DFT results

Nb2GeSiSb2 in P-4m2 by r2SCAN+rVV10 => mean atomic volume 18.5 Å^3/atom
triclinic PdSb2F14 in P-1, no. 2 by r2SCAN+rVV10 => mean atomic volume 14.8 Å^3/atom